Computed values

With r²SCAN+rVV10 shifted to the HSE06 gap, we obtain for TlTaOCl₄ [C2] an absorption threshold for vertical transitions at α = 1 μm⁻¹ of 3.54 eV, a calculated offset of the absorption onset above the band gap of 0.50 eV, an absorption threshold for vertical transitions at α = 10 μm⁻¹ of 3.74 eV, a coefficient of direct absorption for 589 nm light of 0.00 per μm and a photovoltaic efficiency limit of a 0.5 μm film from direct optical transitions of 0.9 %.
With r²SCAN shifted to the HSE06 gap, we obtain for PbCd₃(CO₃)₄ [R32] an absorption threshold for vertical transitions at α = 1 μm⁻¹ of 5.63 eV, a calculated offset of the absorption onset above the band gap of 0.38 eV, an absorption threshold for vertical transitions at α = 10 μm⁻¹ of 5.64 eV, a coefficient of direct absorption for 589 nm light of 0.00 per μm and a photovoltaic efficiency limit of a 0.5 μm film from direct optical transitions of 0.0 %.
With r²SCAN+U shifted to the HSE06 gap, we obtain for Ba₃V₄(PO₄)₆ [P2₁] an absorption threshold for vertical transitions at α = 1 μm⁻¹ of 3.23 eV, a calculated offset of the absorption onset above the band gap of 0.14 eV, an absorption threshold for vertical transitions at α = 10 μm⁻¹ of 5.34 eV, a coefficient of direct absorption for 589 nm light of 0.00 per μm and a photovoltaic efficiency limit of a 0.5 μm film from direct optical transitions of 2.6 %.
With r²SCAN shifted to the HSE06 gap, we obtain for CsZn₄(BO₃)₃ [P2/c] an absorption threshold for vertical transitions at α = 1 μm⁻¹ of 5.50 eV, a calculated offset of the absorption onset above the band gap of 0.68 eV, an absorption threshold for vertical transitions at α = 10 μm⁻¹ of 6.80 eV, a coefficient of direct absorption for 589 nm light of 0.00 per μm and a photovoltaic efficiency limit of a 0.5 μm film from direct optical transitions of 0.0 %.
With r²SCAN shifted to the HSE06 gap, we obtain for CsRbMgF₄ [I4mm] an absorption threshold for vertical transitions at α = 1 μm⁻¹ of 8.50 eV, a calculated offset of the absorption onset above the band gap of 0.26 eV, an absorption threshold for vertical transitions at α = 10 μm⁻¹ of 9.32 eV, a coefficient of direct absorption for 589 nm light of 0.00 per μm and a photovoltaic efficiency limit of a 0.5 μm film from direct optical transitions of 0.0 %.
Calculations on NaC10NF14 [P-1] with r²SCAN+rVV10 shifted to the HSE06 gap yield an absorption threshold for vertical transitions at α = 1 μm⁻¹ of 5.51 eV, a calculated offset of the absorption onset above the band gap of 0.40 eV, an absorption threshold for vertical transitions at α = 10 μm⁻¹ of 5.66 eV, a coefficient of direct absorption for 589 nm light of 0.00 per μm and a photovoltaic efficiency limit of a 0.5 μm film from direct optical transitions of 0.0 %.
With r²SCAN+rVV10 shifted to the HSE06 gap, we obtain for C₂PCl₉ [R3̄m] an absorption threshold for vertical transitions at α = 1 μm⁻¹ of 4.85 eV, a calculated offset of the absorption onset above the band gap of 0.15 eV, an absorption threshold for vertical transitions at α = 10 μm⁻¹ of 5.39 eV, a coefficient of direct absorption for 589 nm light of 0.00 per μm and a photovoltaic efficiency limit of a 0.5 μm film from direct optical transitions of 0.0 %.
With r²SCAN shifted to the HSE06 gap, we obtain for Ca2SiS4 [P21] an absorption threshold for vertical transitions at α = 1 μm⁻¹ of 4.42 eV, a calculated offset of the absorption onset above the band gap of 0.47 eV, an absorption threshold for vertical transitions at α = 10 μm⁻¹ of 4.89 eV, a coefficient of direct absorption for 589 nm light of 0.00 per μm and a photovoltaic efficiency limit of a 0.5 μm film from direct optical transitions of 0.0 %.
Calculations on CsMo₃Br₃Cl₄ [P3̄1c] with r²SCAN+U+rVV10 shifted to the HSE06 gap yield an absorption threshold for vertical transitions at α = 1 μm⁻¹ of 3.87 eV, a calculated offset of the absorption onset above the band gap of 0.01 eV, an absorption threshold for vertical transitions at α = 10 μm⁻¹ of 3.90 eV, a coefficient of direct absorption for 589 nm light of 0.00 per μm and a photovoltaic efficiency limit of a 0.5 μm film from direct optical transitions of 0.1 %.
Calculations on CaY₂F₈ [Cm] with r²SCAN shifted to the HSE06 gap yield an absorption threshold for vertical transitions at α = 1 μm⁻¹ of 9.48 eV, a calculated offset of the absorption onset above the band gap of 0.12 eV, an absorption threshold for vertical transitions at α = 10 μm⁻¹ of 10.45 eV, a coefficient of direct absorption for 589 nm light of 0.00 per μm and a photovoltaic efficiency limit of a 0.5 μm film from direct optical transitions of 0.0 %.
With r²SCAN shifted to the HSE06 gap, we obtain for SrAl2Cm2O7 [I4/mmm] an absorption threshold for vertical transitions at α = 1 μm⁻¹ of 4.99 eV, a calculated offset of the absorption onset above the band gap of 0.25 eV, an absorption threshold for vertical transitions at α = 10 μm⁻¹ of 5.60 eV, a coefficient of direct absorption for 589 nm light of 0.00 per μm and a photovoltaic efficiency limit of a 0.5 μm film from direct optical transitions of 0.0 %.
With r²SCAN shifted to the HSE06 gap, we obtain for Sr7Zr(BO3)6 [R-3] an absorption threshold for vertical transitions at α = 1 μm⁻¹ of 6.07 eV, a calculated offset of the absorption onset above the band gap of 0.20 eV, an absorption threshold for vertical transitions at α = 10 μm⁻¹ of 6.17 eV, a coefficient of direct absorption for 589 nm light of 0.00 per μm and a photovoltaic efficiency limit of a 0.5 μm film from direct optical transitions of 0.0 %.
Calculations on Ag₃Zr₂F₁₄ [P1̄] with r²SCAN shifted to the HSE06 gap yield an absorption threshold for vertical transitions at α = 1 μm⁻¹ of 2.99 eV, a calculated offset of the absorption onset above the band gap of 0.09 eV, an absorption threshold for vertical transitions at α = 10 μm⁻¹ of 3.11 eV, a coefficient of direct absorption for 589 nm light of 0.00 per μm and a photovoltaic efficiency limit of a 0.5 μm film from direct optical transitions of 4.7 %.
Calculations on Ca₃SiO₄Br₂ [P1̄] with r²SCAN shifted to the HSE06 gap yield an absorption threshold for vertical transitions at α = 1 μm⁻¹ of 6.00 eV, a calculated offset of the absorption onset above the band gap of 0.24 eV, an absorption threshold for vertical transitions at α = 10 μm⁻¹ of 6.68 eV, a coefficient of direct absorption for 589 nm light of 0.00 per μm and a photovoltaic efficiency limit of a 0.5 μm film from direct optical transitions of 0.0 %.
Calculations on PbFCl-type praseodymium oxychloride with r²SCAN shifted to the HSE06 gap (remark: 4f levels left out) yield an absorption threshold for vertical transitions at α = 1 μm⁻¹ of 6.64 eV, a calculated offset of the absorption onset above the band gap of 0.65 eV, an absorption threshold for vertical transitions at α = 10 μm⁻¹ of 6.86 eV, a coefficient of direct absorption for 589 nm light of 0.00 per μm and a photovoltaic efficiency limit of a 0.5 μm film from direct optical transitions of 0.0 %.
Calculations on C₁₀H₁₄N₂NiO₆ [P2₁] with r²SCAN+rVV10 shifted to the HSE06 gap yield an absorption threshold for vertical transitions at α = 1 μm⁻¹ of 4.20 eV, a calculated offset of the absorption onset above the band gap of 0.05 eV, an absorption threshold for vertical transitions at α = 10 μm⁻¹ of 4.74 eV, a coefficient of direct absorption for 589 nm light of 0.00 per μm and a photovoltaic efficiency limit of a 0.5 μm film from direct optical transitions of 0.0 %.